When tricarbonyl(cycloheptatriene)molybdenum adsorbed on a full inhibitor layer of pyridine (bound by pyridine → C5H4N* + ½ H2; 4.6 per nm²), less one molecule per cell, on bare Mo(110) (1.54 nm² cell) is calculated with transition-state theory on r²SCAN+rVV10 (remark: not checked against measurements; with estimated vibrations), the kB T² d ln k_des/dT for molecular desorption at 250 °C is 0.73 eV, the log10 of the attempt frequency for molecular desorption in s⁻¹ at 250 °C is 17.9, the decadic logarithm of the molecular desorption rate constant in s⁻¹ at 150 °C is 9.2, the decadic logarithm of the molecular desorption rate constant in s⁻¹ at 250 °C is 10.9 and the decadic logarithm of the molecular desorption rate constant in s⁻¹ at 350 °C is 12.0.
We ran transition-state theory on ωB97M-V//r²SCAN+rVV10 on Mo(CO)6 adsorbed on a full inhibitor layer of trimethoxy(propyl)silane (bound by Si(nPr)(OMe)3 + H* → SiC5H13O2* + CH4O; 2.8 per nm²) on amorphous SiO2 with 4.1 OH per nm² (1.45 nm² cell) (remark: not checked against measurements; one patch of a glass that a learned potential made; the slab has a lower form; with estimated vibrations) and found that its kB T² d ln k_des/dT for molecular desorption at 250 °C is 0.37 eV, its decadic logarithm of the molecular desorption rate constant in s⁻¹ at 150 °C is 12.0 and its decadic logarithm of the molecular desorption rate constant in s⁻¹ at 250 °C is 12.9.
We ran transition-state theory on rev-vdW-DF2//r²SCAN+rVV10 on tricarbonyl(trimethylenemethane)ruthenium adsorbed on a full inhibitor layer of aniline (bound by aniline → C6H6N* + H*; 2.7 per nm²), less one molecule per cell, on bare Pnma-NiSi(010) (b < a, c) (1.13 nm² cell) (remark: not checked against measurements; the slab has a lower form; with estimated vibrations) and found that its kB T² d ln k_des/dT for molecular desorption at 250 °C is 0.67 eV, its decadic logarithm of the molecular desorption rate constant in s⁻¹ at 150 °C is 9.6, its decadic logarithm of the molecular desorption rate constant in s⁻¹ at 250 °C is 11.1 and its decadic logarithm of the molecular desorption rate constant in s⁻¹ at 350 °C is 12.1.
When tetrakis(dimethylamido)hafnium adsorbed on a full inhibitor layer of benzotriazole (bound by benzotriazole → C6H5N3*; 1.9 per nm²), less one molecule per cell, on bare Ru(0001) slab (1.57 nm² cell) is calculated with transition-state theory on rev-vdW-DF2//r²SCAN+rVV10 (remark: not checked against measurements; with estimated vibrations), the kB T² d ln k_des/dT for molecular desorption at 250 °C is 2.05 eV, the decadic logarithm of the molecular desorption rate constant in s⁻¹ at 150 °C is -0.8, the decadic logarithm of the molecular desorption rate constant in s⁻¹ at 250 °C is 3.9 and the decadic logarithm of the molecular desorption rate constant in s⁻¹ at 350 °C is 7.0.
We ran transition-state theory on HSE06-D3(BJ)//r²SCAN+rVV10 on MoO2Br2 adsorbed on a full inhibitor layer of bis(dimethylamino)dimethylsilane (bound by SiMe2(NMe2)2 + H* → SiC4H12N* + C2H7N; 1.8 per nm²) on amorphous Al2O3 with 7.2 OH per nm² (1.11 nm² cell) (remark: not checked against measurements; one patch of a glass that a learned potential made; the slab has a lower form; with estimated vibrations) and found that its kB T² d ln k_des/dT for molecular desorption at 400 °C is 1.47 eV, its decadic logarithm of the molecular desorption rate constant in s⁻¹ at 250 °C is 3.4, its decadic logarithm of the molecular desorption rate constant in s⁻¹ at 400 °C is 6.6 and its decadic logarithm of the molecular desorption rate constant in s⁻¹ at 550 °C is 8.6.
We ran transition-state theory on r²SCAN+rVV10 on isopropoxodimethylaluminium adsorbed on a full inhibitor layer of aniline (bound by aniline → C6H6N* + ½ H2; 2.0 per nm²) on bare W(110) (1.48 nm² cell) (remark: not checked against measurements; with estimated vibrations) and found that its kB T² d ln k_des/dT for molecular desorption at 250 °C is 1.77 eV, its log10 of the attempt frequency for molecular desorption in s⁻¹ at 250 °C is 19.9, its decadic logarithm of the molecular desorption rate constant in s⁻¹ at 150 °C is -1.2, its decadic logarithm of the molecular desorption rate constant in s⁻¹ at 250 °C is 2.9 and its decadic logarithm of the molecular desorption rate constant in s⁻¹ at 350 °C is 5.6.
When aniline adsorbed on HfO₂ (amorphous, bare surface) (1.19 nm² cell) is calculated with transition-state theory on HSE06-D3(BJ)//r²SCAN+rVV10 (remark: not checked against measurements; one patch of a glass that a learned potential made), the kB T² d ln k_des/dT for molecular desorption at 250 °C is 2.17 eV, the decadic logarithm of the molecular desorption rate constant in s⁻¹ at 150 °C is -7.7, the decadic logarithm of the molecular desorption rate constant in s⁻¹ at 250 °C is -2.8, the decadic logarithm of the molecular desorption rate constant in s⁻¹ at 350 °C is 0.6 and the decadic logarithm of the molecular desorption rate constant in s⁻¹ at 450 °C is 3.0.
When bis(ethylcyclopentadienyl)ruthenium adsorbed on a full inhibitor layer of trichloro(propyl)silane (bound by Si(nPr)Cl3 + H* → SiC3H7Cl2* + HCl; 2.6 per nm²), less one molecule per cell, on amorphous Si3N4 with 4.3 NH2 and 4.3 NH per nm² (1.16 nm² cell) is calculated with transition-state theory on r²SCAN+rVV10 (remark: not checked against measurements; one patch of a glass that a learned potential made; the slab has a lower form; with estimated vibrations), the kB T² d ln k_des/dT for molecular desorption at 250 °C is 0.64 eV, the log10 of the attempt frequency for molecular desorption in s⁻¹ at 250 °C is 18.2, the decadic logarithm of the molecular desorption rate constant in s⁻¹ at 150 °C is 10.6, the decadic logarithm of the molecular desorption rate constant in s⁻¹ at 250 °C is 12.1 and the decadic logarithm of the molecular desorption rate constant in s⁻¹ at 350 °C is 13.1.